* a C vacancy near the interface of SiO2 on 4H-SiC(1-100), 5.6 Å into the 4H-SiC from interface 1, at a site bonded to 4 Si: TASK (remark: one site in one model; not converged with the cell's size; an unsure charge correction; the same calculation in HSE06 missed its lab check) Fermi level above the 4H-SiC VBM at which charge states 0 and -3 have equal formation energy 1.98 eV, Fermi level above the 4H-SiC VBM at which charge states -3 and -4 have equal formation energy 2.33 eV